At the r2SCAN+rVV10 level, Ag2AlAsSe4 [No. 82] shows an effective hole mass parallel to the ab plane of 0.61 m₀ and a hole mass parallel to the c-axis of 0.82 m₀. At the r2SCAN+rVV10 shifted to the HSE06 gap level, C20H13Cl2N3 [No. 2] shows an E_onset (direct absorption, α = 1/μm) of 4.02 eV, a computed offset of the absorption onset above the band gap of 0.09 eV, an E_onset (direct absorption, α = 10/μm) of 4.06 eV, a linear absorption coefficient (direct transitions, 589 nm) of 0.00 per μm and a theoretical maximum power conversion efficiency of a 0.5 μm thick solar cell from direct absorption of 0.0 %. According to r2SCAN, the sodium palladium indium fluoride NaPdInF6 [No. 163] has a 2p orbital population per F atom (occupied states) of 5.6 and a fluorine 2p band centre (filled states only, valence band top at zero) of -3.35 eV. At the r2SCAN+rVV10 level, the protactinium bromide PaBr11 [No. 2] shows a mean atoms-in-molecules (AIM) charge on Pa of 2.42 e and a mean atoms-in-molecules (AIM) charge on Br of -0.22 e.